optB88-vdW//rev-vdW-DF2 run on surface reaction Ti(CH3)Cl3_ads + H_ads → Ti(CH3)Cl2_ads + HCl_ads on Al-terminated Al3Ti(110) (remark: the same calculation in rev-vdW-DF2 missed its lab check; DFT didn't follow the whole path) finished: activation barrier from the separately adsorbed reactants = 1.92 eV
r²SCAN run on heavily O-doped 4H-SiC (P6_3mc) with 2.78% substitution on the Si sublattice (1.3×10²¹ cm⁻³), periodic array of neutral dopants, site beside 4 C (hexagonal), at the undoped r2SCAN lattice, second-lowest competing form, site symmetry m (remark: not checked against measurements) finished: energy relative to the preferred form with site symmetry m = 0.04 eV, mean nearest-neighbor distance of O = 2.005 Å, shortest nearest-neighbor distance of O = 1.560 Å, longest nearest-neighbor distance of O = 2.469 Å, displacement of O from the lattice site = 0.46 Å, magnetic moment per dopant = 2 μB
r²SCAN ΔSCF run on amorphous In-Zn-O with In:Zn = 1:5, O atom (of a hydroxyl; neighbours Zn at 1.91 Å (which has 4 O), Zn at 1.94 Å (4 O), Zn at 2.13 Å (5 O); H at 0.994 Å; 0.99 Å from the defect) at interstitial H (charge -1; as a hydroxyl; nearest metals Zn at 2.0 Å, Zn at 2.3 Å, Zn at 2.5 Å, Zn at 2.5 Å and Zn at 2.8 Å) (remark: a learned potential made the glass; it may ionize in a larger cell; metals trap two of the electrons, and in HSE06 such forms are almost never as stable as charge +1; without the cell's charged background, about 0.2 eV higher per unit of positive charge) finished: core-level O 1s binding-energy shift (relative to its element's mean in the defect-free film) = 1.01 eV
TASK run on regular Si-Si bond with added 2 H near the interface of SiO2 on relaxed Si0.5Ge0.5(001), 0.7 Å into the Si0.5Ge0.5 from interface 2 (remark: one site in one model; one charge is only metastable; the passivant doesn't stay bonded at the defect; the same calculation in HSE06 missed its lab check) finished: transition level above valence band of Si0.5Ge0.5 (+2/+1) = -0.65 eV, transition level above valence band of Si0.5Ge0.5 (+2/0) = -1.90 eV
HSE06 on r²SCAN geometries run on amorphous In-Zn-O with In:Zn = 1:2, In atom (bonded to 5 O at 2.11 to 2.17 Å), defect-free, quenched sample 3 (remark: such values missed their lab check, which had only other elements; a learned potential made the glass) finished: quadrupole coupling C_Q of ¹¹⁵In = 226 MHz
HSE06 on r²SCAN geometries run on amorphous In-Ga oxide (In:Ga = 2:1), In atom (bonded to 5 O; 2.83 Å from the defect) at an O vacancy (charge +2; the missing O was bonded to 2 In and 1 Ga; nearest metals Ga at 1.9 Å, In at 2.5 Å, In at 2.8 Å, In at 3.2 Å and In at 3.6 Å) (remark: such values missed their lab check, which had only other elements; a learned potential made the glass; includes a lasting rearrangement of the glass) finished: quadrupole coupling C_Q of ¹¹⁵In = 205 MHz
HSE06 run on HfZrO4 (Pc), Mg on Hf's site next to a vacancy of O, polar orthorhombic phase, Hf and Zr in alternate (001) planes, charge +1, spin 1/2, on the O site with 2 Hf and 1 Zr at a mean 2.11 Å, about C1 symmetry, nucleus: O with 2 Hf at 2.15 to 2.22 Å and 2 Zr at 2.20 to 2.22 Å, 2.73 Å from the atom with the most spin (remark: this charge is never the stable one) finished: net p spin on the atom (in its PAW sphere) = 0.018 electrons
DD-r²SCAN + one-dimensional multiphonon theory with HSE06 coupling run on cubic yttrium sesquioxide (Ia-3), bismuth at the yttrium position (Bi_Y), on the Y site with 6 O neighbours at a mean 2.28 Å, net spin 0 μB at charge -2 and 1 μB at charge -3, in a metastable form at charge -3 (remark: one charge is never the lowest (negative U); such values missed their lab check badly, and real capture can be far faster) finished: direct multiphonon capture cross-section at 300 K (electron capture at charge -2) = 2.2e-22 cm²
a mean-field microkinetic model on rev-vdW-DF2 (worse than guessing on published processes) run on thermal ALD of Ni2Al3 on Al-terminated Ni2Al3(10-11) from NiCp2, then AlH3(N(CH3)3), doses: 10 Pa for 2 s then 100 Pa for 10 s, with 5 s purges (remark: this model missed its lab check; the model has no sink for the precursor's carbon, so any that stays limits growth; some by-products' volatility is assumed; the cycles deposit an excess of the co-reactant's metal, off the film's composition; the co-reactant alone keeps depositing its own metal; not yet steady) finished: net Al growth per cycle (200 °C) = 1.7e+06 atoms/nm², net Ni growth per cycle (200 °C) = 0.18 atoms/nm²
ωB97X-D3(BJ) run on product complex of the gas-phase protolysis Ir(EtCp)(CO)2 + CH3OH → Ir(CH3O)(CO)2 + EtCpH, singlet; EtCpH: 1-ethylcyclopentadiene finished: entropy at 298 K and 1 bar relative to the separated reactants = -162.9 J/(mol K), total Hirshfeld charge on the first reactant's atoms = 0.21 e
r²SCAN ΔSCF run on zinc-blende aluminium arsenide (F-43m), carbon–hydrogen complex (C_As–H_i), charge 0, atom: As with 4 Al at 2.40 to 2.48 Å, 3.5 Å from the defect (remark: such values missed their lab check; one k-point can split like atoms by about 0.3 eV) finished: core-level As 3d binding-energy shift (relative to the perfect crystal) = 0.24 eV, initial-state part of the As 3d shift (relative to the perfect crystal) = 0.26 eV, final-state (screening) part of the As 3d shift (relative to the perfect crystal) = -0.02 eV
r²SCAN molecular dynamics run on H-passivated 2×1 Si(100) surface with each dimer atom capped by a single H, recoil ejection of SiH from the surface, kick 50° from the outward normal at a random open azimuth to the group SiH as a whole, which has 3 Si-Si bonds to the surface and whose Si lies 1.39 Å below the highest atom, 1.18 nm² cell at 0 K, one trajectory after a recoil of 10.14 eV finished: gain in potential energy (at 10.08 fs) = 1.88 eV, gain in potential energy (at 21.02 fs) = 4.26 eV, gain in potential energy (at 36.19 fs) = 5.44 eV, gain in potential energy (at 56.91 fs) = 6.40 eV, gain in potential energy (at 80.11 fs) = 6.87 eV, gain in potential energy (at 105.1 fs) = 7.17 eV
r²SCAN+rVV10 run on Y/H co-substituted tetragonal ZrO2 of space group P42/nmc, with Y on 3.12% of cation sites and H on 1.56% of anion sites, stress-free, one quasi-random Zr31YO63H cell finished: mean Bader charge of Y = 2.23 e, mean Bader charge of Zr = 2.69 e, mean Bader charge of O = -1.35 e, mean Bader charge of H = -0.65 e
r²SCAN+rVV10 run on β-Si3N4(10-10) surface bearing 4.5 NH2 and 4.5 NH per nm², with 6.0 HF per nm² adsorbed, 1.32 nm² cell (remark: from a provisional projection) finished: mean F-Si ICOHP (added F bonded to 1 Si) = -8.36 eV, mean F-Si bond order ICOBI (added F bonded to 1 Si) = 0.61
transition-state theory on HSE06-D3(BJ)//r²SCAN+rVV10 run on α-cristobalite SiO2(101) with 4.9 Q3 silanols (single Si-OH) per nm², reaction O-WCl4* + BH3 → O-WHCl3* + BH2Cl (ligand swap with a co-reactant; following O-H* + WCl5 → O-WCl4* + HCl; the grafted W is bonded to one O and one OH of the surface), 1.63 nm² cell (remark: not checked against measurements; a lower path may exist; the products lie above the transition state) finished: log10 of the rate constant of crossing the barrier in s⁻¹ (from the adsorbed state, 100 °C) = 4.9, log10 of the rate constant of crossing the barrier in s⁻¹ (from the adsorbed state, 200 °C) = 6.9, log10 of the rate constant of crossing the barrier in s⁻¹ (from the adsorbed state, 300 °C) = 8.3, log10 of the rate constant of crossing the barrier in s⁻¹ (from the adsorbed state, 400 °C) = 9.2
r²SCAN run on substitutional Pb at the Σ7 (321)[-111] symmetric tilt grain boundary in fcc Au, one Pb atom per 0.32 nm² of boundary, pulled along its normal at 0 K with the lateral lattice held, 44-site bicrystal 5.1 Å across at its narrowest with boundaries 12 Å apart, strain counted from the clean bicrystal's length (remark: a rearranged structure's, as its atoms slid first) finished: distance between the Au-Au neighbours that the load stretches most (at the highest stress) = 4.13 Å, radius of the largest void, to the nearest nucleus (at the highest stress) = 2.3 Å, largest lateral slip between neighbouring atoms (at the highest stress) = 0.7 Å
DD-r²SCAN run on Si2N2O (Cmc21), O on N's site, net spin 0 μB at charge -1 and 1 μB at charge -2, in a metastable form at charge -2 (remark: one charge is never the lowest (negative U); such values missed their lab check) finished: emission width at 0 K (hole capture at charge -2) = 0.67 eV
DD-r²SCAN run on zinc-blende GaP (F-43m), interstitial P, net spin 0 μB at charge +1 and 1 μB at charge 0, in a metastable form at charge +1 (remark: such values missed their lab check) finished: relaxation energy (charge +1, from the geometry of charge 0) = 0.24 eV, Huang Rhys factor (charge +1, from the geometry of charge 0) = 25, effective phonon energy (charge +1, along the +1/0 configuration coordinate) = 9 meV, relaxation energy (charge 0, from the geometry of charge +1) = 0.25 eV, Huang Rhys factor (charge 0, from the geometry of charge +1) = 18, effective phonon energy (charge 0, along the +1/0 configuration coordinate) = 13 meV
r²SCAN on HSE06 geometries run on wurtzite gallium mononitride (P6_3mc), manganese–zinc complex (Mn_Ga–Zn_Ga), charge +1, spin 1, about Cs symmetry, nucleus: Ga with 4 N at 1.92 to 2.02 Å, 3.19 Å from the atom with the most spin, mean of 2 alike (remark: the isotropic part lacks core polarization; in a test radical the isotropic part was over 25% off the all-electron value) finished: isotropic ⁶⁹Ga hyperfine coupling a = 29.4 MHz, axial ⁶⁹Ga hyperfine coupling b (A∥ = a + 2b) = 2.37 MHz
HSE06 on r²SCAN geometries run on amorphous Ga-Zn-O with Ga:Zn = 1:1, Zn atom (bonded to 4 O; 2.93 Å from the defect) at interstitial H (charge -1; as a hydroxyl; nearest metals Zn at 2.5 Å, Ga at 2.6 Å, Ga at 2.6 Å, Zn at 2.7 Å and Zn at 2.9 Å) (remark: such values missed their lab check; a learned potential made the glass; metals trap two of the electrons) finished: quadrupole coupling C_Q of ⁶⁷Zn = -21.0 MHz
ωB97M-V//ωB97X-D3(BJ) run on gas-phase ligand exchange Ti(CH3)Cl3 + Al(N(CH3)2)3 → Ti(N(CH3)2)Cl3 + Al(N(CH3)2)2(CH3) (remark: not checked against measurements) finished: activation enthalpy at 298 K (from separated reactants, singlet path) = -11.3 kJ/mol
transition-state theory on rev-vdW-DF2//r²SCAN+rVV10 run on a-HfO2 at a surface coverage of 6.7 OH/nm², reaction O-H* + AlMe2Cl → O-AlMeCl* + CH4 (first ligand exchange), 1.19 nm² cell (remark: r2SCAN+rVV10 missed its lab check on barriers; one patch of a glass that a learned potential made; other bonds change too) finished: log10 of the rate constant of crossing the barrier in s⁻¹ (from the adsorbed state, 100 °C) = 4.7, log10 of the rate constant of crossing the barrier in s⁻¹ (from the adsorbed state, 200 °C) = 6.4, log10 of the rate constant of crossing the barrier in s⁻¹ (from the adsorbed state, 300 °C) = 7.4, log10 of the rate constant of crossing the barrier in s⁻¹ (from the adsorbed state, 400 °C) = 8.2
r²SCAN-D4//rev-vdW-DF2 run on solid Lu(C5H4SiMe3)3 (C5H4SiMe3 has SMILES C[Si](C)(C)c1cc[cH-]c1), molecular crystal, space group Pbca, 8 formula units per primitive cell (remark: the same calculation in rev-vdW-DF2 missed its lab check on differences between like compounds) finished: static sublimation energy (no vibrations) = 128.7 kJ/mol, sublimation enthalpy at 298 K (estimated as the static energy minus 2RT) = 123.7 kJ/mol, D4 dispersion part of the static sublimation energy = 96.7 kJ/mol
BEEF-vdW on rev-vdW-DF2 geometries run on bare WC(0001), ending in W, ordered monolayer of the carboxylic acid C13H26O2 (R-COOH → RCOO* + ½ H2, R = dodecyl), 3.9 molecules per nm², 2 per cell (remark: this kind of calculation missed its lab check; such changes were mostly too negative; a carboxylate has bent over, and binds through its carbon too) finished: change in work function on coating = -1.26 eV